Computed values

A surface Pt atom (bonded to 9 Pt, and to Si of the adsorbate; 0.1 Å above the adsorbate-free surface's top heavy atom) beside reacted SiHCl3 (split into Cl3Si (on Pt) and H (on Pt)) on uncovered (111) face of platinum (surface coverage 0.94 nm⁻²) was studied in r2SCAN+rVV10 (remark: other products may be lower), where its d<sub>min</sub>(Pt–Pt) equals 2.79 Å, its longest Pt–Pt bond equals 2.86 Å and its Pt–Si bond length to the adsorbate equals 2.24 Å.